LAK run on AcLaTl2Se3S (Pm) (remark: doubtful: it includes the strain energy of another functional's geometry) finished: ΔE_mix vs. P2/m AcLaTl₂Se₄ and P2/m AcLaTl₂S₄ = 3.552 meV/atom